DFT results

Q: What does r²SCAN give for O_i defect in amorphous Ga-Zn oxide, cation ratio Ga:Zn = 5:1 (-1 charge state, O coordinated by two Ga (1.89, 1.97 Å) and one Zn (2.09 Å)) (remark: a learned potential made the glass)?
A: The Bader charge of that O is -1.12 e.